Task: estimate the DFT (PBE) result for NbHS2 in P63/mmc.
Answer: V/N 17.9 Å^3/atom

Task: estimate the r2SCAN meta-GGA result for BaZn2Ga2 in I4/mmm.
Answer: net magnetization 0.00 μB/atom

Task: estimate the HSE06 hybrid DFT result for BeCO3 in P63/m.
Answer: theoretical band gap Eg 5.80 eV

Q: What does DFT (PBE) give for In6AlIrSiO8 in F-43m?
A: The V/N is 15.2 Å^3/atom.

Task: estimate the HSE06 hybrid DFT result for LiMg4GaO6 in C2/m.
Answer: V/N 9.1 Å^3/atom

Q: What does r2SCAN+U give for FePdF5 in C2/c?
A: The saturation magnetization is 0.00 T.

Q: What does r2SCAN meta-GGA give for double perovskite Ba2LuIrO6?
A: The theoretical band gap Eg is 0.00 eV.

Task: estimate the DFT (PBE) result for MgP2O6 in I4122.
Answer: enthalpy of formation -2.30 eV/atom

Task: estimate the r2SCAN+U result for MgMnF4 in P21/c.
Answer: enthalpy of formation -3.40 eV/atom

Q: What does r2SCAN meta-GGA give for Lu2S3 in Pnma?
A: The V/N is 20.3 Å^3/atom.

Q: What does HSE06 hybrid DFT give for Hf2O3Cl2 in C2/m?
A: The enthalpy of formation is -2.97 eV/atom.

Q: What does r2SCAN+U give for Th2MoO4(PO4)2 in C2/c?
A: The enthalpy of formation is -3.03 eV/atom.

Task: estimate the r2SCAN+rVV10 result for CdTe2 in Pa-3.
Answer: theoretical density 6.61 g/cm3, formation energy with respect to competing phases 39 meV per atom and cohesive energy of the solid 2.42 eV/atom

Q: What does r2SCAN+D4 give for B5H9 in I4mm?
A: The net magnetization is 0.00 μB/atom.

Task: estimate the r2SCAN with spin-orbit coupling in second variation result for FeIn3O6 in P-6m2.
Answer: magnetocrystalline anisotropy constant K (r2SCAN) 0.57 MJ/m³, MCA energy per magnetic site at the r²SCAN level 0.453 meV and orbital moment mL of the most magnetic atom calculated with r²SCAN 0.015 μ_B

Q: What does HSE06+D3 give for BeIBr in Cmc21?
A: The V/N is 27.4 Å^3/atom.

Q: What does DFT (PBE) give for TbRu3B2 in P6/mmm?
A: The theoretical density is 10.09 g/cm3, the formation energy with respect to competing phases is -5 meV per atom and the density of states at the Fermi energy is 0.61 per eV per atom.

Task: estimate the a learned potential, quasi-harmonic to first order, on a structure that the potential relaxed and DFT didn't result for NaBaTa2O6 in Fm-3m.
Answer: thermal expansion coefficient along the c axis at room temperature from a machine-learned potential 5.0 10⁻⁶/K

Q: What does rev-vdW-DF2 give for (Br2)(Cl2)(ICl3) in P1?
A: The net magnetization is 0.00 μB/atom.

Q: What does r2SCAN meta-GGA give for NiPtO3 in R-3?
A: The net magnetization is 0.00 μB/atom.

Q: What does DFT (PBE) give for La2CoMnO6 in C2/m?
A: The enthalpy of formation is -2.44 eV/atom.

Task: estimate the r2SCAN meta-GGA result for Na4MoO4(SO4) in F222.
Answer: theoretical density 2.99 g/cm3, formation energy with respect to competing phases 27 meV per atom and cohesive energy of the solid 4.62 eV/atom

Task: estimate the r2SCAN meta-GGA result for Cs2LuInCl6 in Fm-3m.
Answer: net magnetization 0.00 μB/atom

Q: What does r2SCAN+rVV10 give for Cs2TlNbSe4 in I-42m?
A: The enthalpy of formation is -1.13 eV/atom.

Task: estimate the PET-OMat result for MnSiF6 in P312.
Answer: temperature derivative of pressure at constant volume and 300 K from a machine-learned interatomic potential 1.94 MPa/K

Task: estimate the r2SCAN meta-GGA result for OsBe5 in F-43m.
Answer: modulus of elasticity in shear 85 GPa and modulus of elasticity in tension 220 GPa

Task: estimate the r2SCAN meta-GGA result for Li3Mn2SnP in P4mm.
Answer: enthalpy of formation -0.49 eV/atom

Task: estimate the DFT (PBE) result for LiNi2F5 in P-1.
Answer: maximum local magnetic moment 1.64 μ_B, saturation magnetization 0.26 T and E(lowest non-FM order) − E(FM) -28 meV per magnetic atom

Q: What does r2SCAN+U give for BeCr6GeO12 in R3c?
A: The net magnetization is 0.00 μB/atom.

Q: What does r2SCAN meta-GGA give for Na2TlInS4 in I-4?
A: The enthalpy of formation is -0.88 eV/atom.

Task: estimate the r2SCAN+U result for KFePdF6 in F-43m.
Answer: V/N 15.4 Å^3/atom

Q: What does DFT (PBE) give for LiCrSe2 in P-3m1?
A: The net magnetization is 0.75 μB/atom.